W2MoS6 (Cm, monoclinic), (001) plane strained biaxially by +1.2% / PBE+D3(BJ) / longest distance from W to its first shell of neighbours 2.415 Å / strain normal to the (001) plane -0.325 %
TiWO5 (Amm2), +1.6% uniaxial strain along [010] / LDA / longest distance from W to its first shell of neighbours 1.976 Å / mean transverse strain -0.432 %